First-principles data

* ordered In0.25Ga0.25Al0.5P (No. 6): GLLB-SC harmonic average of the effective mass of holes over crystal directions 0.444 m0
* ordered Zr0.5Ti0.5Cl4 (No. 3): PBE+D3(BJ) (remark: doubtful) harmonic average of the effective mass of holes over crystal directions 1.989 m0
* Li7SbO6 (R3), +3.6% shear strain between [1-100] and [11-20]: PBEsol (remark: doubtful) harmonic average of the effective mass of holes over crystal directions 3.876 m0
* LaScO3 (No. 10): rev-vdW-DF2 harmonic average of the effective mass of holes over crystal directions 1.587 m0
* K4CdP2 (R-3m): r2SCAN harmonic average of the effective mass of holes over crystal directions 2.376 m0
* ordered SrZr0.5Ti0.5O3 (No. 123): mBJ (remark: doubtful) harmonic average of the effective mass of holes over crystal directions 1.562 m0
* MgSnO2 (No. 11), -0.5% uniaxial strain along [010]: revPBE+D3(BJ) harmonic average of the effective mass of holes over crystal directions 1.145 m0, E_strained − E_unstrained 0.097 meV/atom, σ (uniaxial, tension positive) -0.299 GPa
* YScAl2O6 (No. 164): PBE harmonic average of the effective mass of holes over crystal directions 1.201 m0
* MoSSe, sheet, +1% biaxial strain in its plane: PBEsol (remark: doubtful) harmonic average of the effective mass of holes over crystal directions 4.646 m0
* ordered In0.5Ga0.25Al0.25As (No. 25): PBE harmonic average of the effective mass of holes over crystal directions 0.080 m0
* Te2V2O9 (No. 43), +2% biaxial strain in the (001) plane, other dimensions held: PBE (remark: doubtful) harmonic average of the effective mass of holes over crystal directions 3.059 m0
* ordered In0.6Al0.4As (No. 119), on the lattice of In3Al2P5: PBEsol harmonic average of the effective mass of holes over crystal directions 0.151 m0
* ordered Cd0.6Hg0.2Zn0.2S (No. 8): PBEsol harmonic average of the effective mass of holes over crystal directions 0.254 m0, Hill shear modulus 19.62 GPa, Young's modulus E in the Hill approximation 53.38 GPa, Poisson's ratio (Voigt–Reuss–Hill average) 0.360, speed of sound (longitudinal, polycrystalline) 4.090 km s⁻¹
* AlNbO4 (No. 60): PBEsol harmonic average of the effective mass of holes over crystal directions 1.433 m0, Hill shear modulus 116.3 GPa, Young's modulus E in the Hill approximation 300.6 GPa, Poisson's ratio (Voigt–Reuss–Hill average) 0.293, speed of sound (longitudinal, polycrystalline) 8.840 km s⁻¹
* ordered W0.5Mo0.5S2, 2D sheet: GFN1-xTB (tight binding) harmonic average of the effective mass of holes over crystal directions 1.188 m0
* Ba3SnNb2O9 (No. 164), +0.75% shear strain between [11-20] and [1-100]: PBEsol harmonic average of the effective mass of holes over crystal directions 0.487 m0, E_strained − E_unstrained 0.158 meV/atom, σ_shear 0.448 GPa
* In2MnF4 (No. 139): r2SCAN harmonic average of the effective mass of holes over crystal directions 1.202 m0, maximum site-projected spin moment 4.219 μB
* HfSn3S8 (No. 12), +0.5% biaxial strain in the (100) plane: PBE+D3(BJ) harmonic average of the effective mass of holes over crystal directions 0.528 m0, E_strained − E_unstrained 0.470 meV/atom, average of the two in-plane principal stresses (tension taken as positive) 0.721 GPa
* NaLiSe (No. 216), -1.5% biaxial strain in the (001) plane: LDA harmonic average of the effective mass of holes over crystal directions 0.648 m0, E_strained − E_unstrained 2.002 meV/atom, average of the two in-plane principal stresses (tension taken as positive) -0.992 GPa
* alpha-PbF2 (Pnma), -0.5% biaxial strain in the (010) plane: PBE harmonic average of the effective mass of holes over crystal directions 1.633 m0
* ilmenite NaBiO3 (No. 148), +3.6% shear strain between [11-20] and [1-100]: PBE+D3 (remark: doubtful) harmonic average of the effective mass of holes over crystal directions 7.142 m0
* AgBiO2 (R-3m), +0.5% biaxial strain in the (0001) plane: PBE+D3(BJ) harmonic average of the effective mass of holes over crystal directions 1.524 m0, E_strained − E_unstrained 0.293 meV/atom, average of the two in-plane principal stresses (tension taken as positive) 0.487 GPa
* ordered Sn0.5Ge0.5Bi2Te4, 2D sheet, +3.6% biaxial strain in its plane: PBE (remark: doubtful) harmonic average of the effective mass of holes over crystal directions 0.515 m0
* CaCN2 (R-3m), +0.5% biaxial strain in the (0001) plane: r2SCAN harmonic average of the effective mass of holes over crystal directions 0.875 m0, E_strained − E_unstrained 0.259 meV/atom, average of the two in-plane principal stresses (tension taken as positive) 0.548 GPa